PdAl₄Si (I4₁/amd, tetragonal)
functional: HSE
remark: doubtful: it includes the strain energy of another functional's geometry
ΔHf: -0.38 eV/atom

MoSi2C3 (P63mc), neutral C vacancy (next to 4 Si), 48-atom cell, from the pure elements
functional: PET-MAD-S 1.6 (machine-learned potential)
ΔEf: 2.98 eV

ScPt₂Zn (I4̄m2, tetragonal)
functional: r²SCAN
cell volume per atom: 15.8 Å3/atom

(101̄0)-oriented Zr₂TiAl₃ surface (P6₃/mmc, hexagonal), 4.7-Å-thick slab
functional: HSE
calculated VBM–CBM gap: 0.00 eV

Sn₄Si₃Ge (P3m1, trigonal)
functional: AM05
calculated VBM–CBM gap: 0.17 eV

AlB2-type CrB₂ (P6/mmm, hexagonal), Re(Cr), substituted fraction x = 1/8
functional: r²SCAN
lattice parameter a: 2.992 angstrom
cell length c: 3.083 angstrom
⟨dNN⟩ (dopant site, 12-fold coordination): 2.341 angstrom
per-atom volume change ΔV/V0: 1.742 %

Mo4SeS2Te5 (Cm)
functional: GLLB-SC
remark: doubtful
electron effective mass m*: 0.87 mₑ

YNi2Zn4, (100) film, about 10 Å thick (on the ordered crystal's own axes)
functional: GGA-PBEsol
average DOS within approximately ±0.2 eV of the Fermi level: 0.561 states/eV per atom

(001)-oriented MgZnSi₂O₆ surface (C2/c, monoclinic), 9.9-Å-thick slab
functional: GGA-PBEsol
electron affinity: 4.09 eV

Sc₄Cu₄PO₇ (P3̄m1, trigonal), far configuration
functional: GGA-PBEsol
energy change ΔE on forming the pair from isolated defects: 0.348 eV

La₄Sn₃ (I4̄3d, cubic)
functional: r²SCAN
average DOS within approximately ±0.4 eV of the Fermi level: 0.498 states/eV per atom

Sn₈Bi₂As₃P (Pm, monoclinic)
functional: HSE
average DOS within approximately ±0.4 eV of the Fermi level: 0.326 states/eV per atom

Sc₂InN (R3̄m, rhombohedral)
functional: r²SCAN
average DOS within approximately ±0.4 eV of the Fermi level: 0.463 states/eV per atom

AuInTe2 (Pccm), sheet, 2 layers
functional: HSE06+D3
calculated VBM–CBM gap: 1.94 eV

Zr6Bi2As (P31m), P substituting for Bi, 1 in 6
functional: r2SCAN+D3(BJ)+SOC
average DOS within approximately ±0.4 eV of the Fermi level: 0.712 states/eV per atom

Ca₅MgS₆ (C2/m, monoclinic)
functional: GGA-PBEsol
hole effective mass mh* harmonically averaged over directions: 0.477 mₑ

Ca3Sb2S4Te2 (R-3m), As substituting for S (next to 3 Ca and 3 Sb), 1 in 16
functional: r2SCAN+D4
substitutional energy: 2.04 eV

Ga₂NAs (Pmc2₁, orthorhombic)
functional: r²SCAN
average DOS within approximately ±0.4 eV of the Fermi level: 0.035 states/eV per atom

(100)-oriented Ga₂BN₃ surface (Imm2, orthorhombic), 8.8-Å-thick slab
functional: DFT-LDA
surface energy γ: 1.74 J m⁻²

Mg2Cd2S3Te (R3m), (11-20) surface, 10.5 Å film
functional: r2SCAN+rVV10
electron affinity: 3.87 eV

IrCo₃Ni (Cm, monoclinic)
functional: PBEsol+DMFT
largest long-lived d-shell local moment in the paramagnetic state: 1.022 μ_B
maximum instantaneous local moment of a d shell: 1.691 μ_B
mass enhancement factor: 2.344

(001)-oriented ZrNiSi₂ surface (Cmcm, orthorhombic), 9.6-Å-thick slab
functional: r²SCAN
average DOS within approximately ±0.2 eV of the Fermi level: 0.422 states/eV per atom

(110)-oriented MoRh₂Al surface (P4/mmm, tetragonal), 4.0-Å-thick slab
functional: r²SCAN
average DOS within approximately ±0.2 eV of the Fermi level: 1.043 states/eV per atom

La2AsSb (P4/mmm), (110) surface, 15.7 Å film
functional: PET-OMat-S (machine-learned potential)
surface energy γ: 0.47 J m⁻²

VMn₂Se₃ (Pm, monoclinic), Fe(Mn) (8-fold site), substituted fraction x = 1/8
functional: HSE
calculated largest eigenvalue gap in the neighborhood of the Fermi level: 0.282 eV
calculated HOMO-LUMO energy gap ΔEHL: 0.282 eV
M_tot per cell: 1 μ_B
largest local magnetic moment (spin contribution): 4.144 μ_B

Hf₄Fe, (100) film, with a thickness of about 12 Å
functional: r²SCAN
total magnetic moment per atom: 0.09 μB/atom

TiPt₄, (001) film, ≈14-Å-thick layer with the outermost Pt substituted by Au, indices in the ordered crystal's lattice basis
functional: HSE
calculated VBM–CBM gap: 0.00 eV

Sn₅Ge₇ (Cm, monoclinic), In(Sn) (site 2 of 5), substituted fraction x = 1/10
functional: r²SCAN
average DOS within approximately ±0.4 eV of the Fermi level: 0.143 states/eV per atom

Y₄N₃ (Pm3̄m, cubic), O(N), substituted fraction x = 1/24
functional: HSE
remark: doubtful
average DOS within approximately ±0.4 eV of the Fermi level: 0.295 states/eV per atom

Ag₃Sn (I4/mmm, tetragonal), Zn(Ag) (site 1 of 2), substituted fraction x = 1/24
functional: r²SCAN
average DOS within approximately ±0.4 eV of the Fermi level: 0.284 states/eV per atom

InGa₆P₂As₅ (Imm2, orthorhombic), neutral Cuᵢ, 28-atom supercell, elemental reference states
functional: SevenNet-l3i5+D3(BJ) (machine-learned potential)
ΔEf: 1.21 eV

La₂Cu₃ZnAl₄ (P4̄m2, tetragonal)
functional: GGA-PBEsol
average DOS within approximately ±0.4 eV of the Fermi level: 0.596 states/eV per atom